We ran HSE on the (100) surface of SrCd2Ge2 (I4/mmm) (4.5 Å film) and found that its computed VBM–CBM gap is 0.0 eV.
When a (101) slab of In4AgY5 (P4/mmm) (10.5 Å film) is calculated with r²SCAN+SOC, the workfunction is 3.7 eV.